At the r²SCAN with semicore states level, an O atom (bonded to 2 In and 1 Ga at 1.83 to 2.15 Å) in amorphous In-Ga-Zn oxide (In:Ga:Zn = 5:1:3) (defect-free, quenched sample 3) (remark: such values missed their lab check; a learned potential made the glass) shows a quadrupole coupling C_Q of ¹⁷O of 4.16 MHz.
According to LAK on r²SCAN geometries, an O atom (neighbours In at 2.10 Å (which has 5 O), In at 2.16 Å (5 O), In at 2.22 Å (6 O); 3.62 Å from the defect) at an O vacancy holding one H (charge -1; as H on metal; the missing O was bonded to 3 In and 1 Ga; nearest metals In at 2.0 Å, Ga at 2.1 Å, In at 2.5 Å, In at 3.3 Å and In at 3.6 Å) in In-Ga-O in the amorphous phase (In:Ga at. ratio 3:1) (remark: such values missed their lab check; a learned potential made the glass; it may ionize in a larger cell; metals trap two of the electrons, and in HSE06 such forms are almost never as stable as charge +1; includes a lasting rearrangement of the glass) has a quadrupole coupling C_Q of ¹⁷O of 2.78 MHz and a field-gradient asymmetry η of 0.71.